DFT results

According to HSE06 ΔSCF on r²SCAN+rVV10 geometries, a P atom (bonded to 3 H, and to Al of the surface) of intact adsorbed PH3 on Al2O3 (amorphous, bare surface) (coverage 0.90 per nm²) (remark: its lab check passed, but had no case like this; one small patch, and a learned potential made the glass) has a binding energy E_b of the phosphorus 2p3/2 level with respect to the vacuum level of the surface without adsorbates (calibrated to one measured line) of 138.02 eV.
According to PBEsol ΔSCF on r²SCAN+rVV10 geometries, a P atom (in ClOP; bonded to O and Cl, and to 2 O of the surface) of the adsorbed product of the step O-H* + O-POCl2* → (O)2POCl* + HCl (earlier: POCl3 binds at O-H and loses Cl as HCl) on amorphous SiO2 with 4.1 OH per nm² (coverage 0.69 per nm²) (remark: its lab check passed, but had no case like this; one small patch, and a learned potential made the glass; the surface is metastable, as it has a lower form; the product may have lower forms) has a binding energy E_b of the phosphorus 2p3/2 level with respect to the vacuum level of the surface without adsorbates (calibrated to one measured line) of 140.37 eV.
At the HSE06 ΔSCF on r²SCAN+rVV10 geometries level, a P atom (bonded to 3 H, and to Hf of the surface) of intact adsorbed PH3 on amorphous HfO2 with 6.7 F atoms/nm² (coverage 0.84 per nm²) (remark: its lab check passed, but had no case like this; one small patch, and a learned potential made the glass; the surface is metastable, as it has a lower form; a bond of the surface opens) shows a binding energy E_b of the phosphorus 2p3/2 level with respect to the vacuum level of the surface without adsorbates (calibrated to one measured line) of 137.34 eV.
According to PBEsol ΔSCF on r²SCAN+rVV10 geometries, a P atom (bonded to N and 2 Ta of the surface) of reacted PCl3 (split into P (on N and Ta) and 3 × Cl (on Ta)) on bare cubic TaN(100), distorted (coverage 0.65 per nm²) (remark: its lab check passed, but had no case like this; the thin slab distorts; the surface is metastable, as it has a lower form; the slab is probably too thin, so it may be 0.4 eV off; other products may be lower) has a P 2p3/2 BE (vs. E_F, one-point calibration to experiment) of 129.13 eV.
At the PBEsol ΔSCF on r²SCAN+rVV10 geometries level, a P atom (bonded to 3 Cl, and to Co of the surface) of intact adsorbed PCl3 on bare CoSi2(111), ending in a Si-Co-Si trilayer (coverage 0.91 per nm²) (remark: its lab check passed, but had no case like this; at best metastable, as a reacted form is lower) shows a P 2p3/2 BE (vs. E_F, one-point calibration to experiment) of 132.16 eV.